DFT results

[DFT (r2SCAN)] Sn7Ge6PbSi2 (space group No. 6): calculated band gap Eg = 0.00 eV
[OFR2] TiMoRu2 (space group No. 63): DOS near EF (about ±0.2 eV) = 0.890 states/eV per atom
[HISS] Si2CN4 (space group Aea2): calculated Eg (direct) = 6.631 eV
[DFT (r2SCAN)] MgV2O6 (space group C2/m), -3.6% uniaxial strain along [100], other dimensions held (remark: doubtful: a label or description may not fit the structure that was computed): total energy per atom referenced to zero strain = 3.465 meV atom⁻¹, uniaxial stress (tension positive) = -2.499 GPa
[hybrid DFT (HSE06)] GaB4As3PSb (space group P1), -2.4% uniaxial strain along [100]: calculated band gap Eg = 1.33 eV
[PET-OMat-S (machine-learned potential)] HfZr5In3N3 (space group No. 8): min. optical phonon freq. at Γ (imag. as negative) = 79.47 cm⁻¹
[PET-MAD-S 1.6 (machine-learned potential)] Al2PSb (space group No. 160), 1 GPa: average lattice thermal conductivity at 300 K = 22.03 W/m-K, κ_lat ⊥ c at 300 K = 27.36 W/m-K, direction-averaged lattice contribution to the thermal conductivity at 300 K with every element isotopically pure = 22.21 W/m-K
[vdW-DF3-opt2] K4H4TeS3 (space group No. 1) (remark: doubtful: it includes the strain energy of another functional's geometry): formation energy = -0.66 eV/atom
[hybrid DFT (HSE06)] Mn2CoIn (space group No. 99) (remark: doubtful: it relaxed to a cell whose proportions differ from the given one's by over 8%): volume per atom = 17.0 Å^3/atom
[Stillinger-Weber (force field)] Hg3Zn2S4Te (space group No. 160): volume per atom = 24.6 Å^3/atom
[DFT (r2SCAN)] Tl2PbCl6 (space group No. 164): formation energy = -1.04 eV/atom
[DFT (PBEsol)] Zn4SnSe5 (space group No. 139), constrained to the Cd4SnSe5 lattice: DOS near EF (about ±0.2 eV) = 0.222 states/eV per atom